First-principles data

## B/Al(111) (single adatom)
r2SCAN+rVV10 results
remark: the adatom is metastable, as it's lower once it enters or rearranges the surface
distance to the nearest Al atom (at its lowest site): 1.98 Å
height above the clean surface's outermost atom (at its lowest site): 0.38 Å
magnitude of its Hirshfeld spin moment (at its lowest site): 0.00 μB